According to r2SCAN, Ta7In (Cmmm) (at 9 GPa) has a volume of 17.7 Å³ per atom.